## Te2SeSO8 in Cm
MS2 results
remark: doubtful: it includes the strain energy of another functional's geometry
ΔH_mix relative to TeSeO4 (Ima2) and TeSO4 (Ima2): -0.486 meV atom⁻¹